Simulation summary

At the LAK on r2SCAN geometries level, an In atom (bonded to 4 O; to 5 O without the defect; 2.27 Å from the defect) at an O vacancy (charge +2; the missing O was bonded to 2 In, 1 Ga and 1 Zn; nearest metals In at 2.3 Å, Zn at 2.4 Å, In at 2.4 Å, Ga at 2.7 Å and Zn at 3.2 Å) in amorphous InGaZnO4 (cooled at 3 K/ps) (remark: such values missed their lab check, which had only other elements; a learned potential made the glass) shows a ¹¹⁵In quadrupolar coupling constant C_Q of 366 MHz.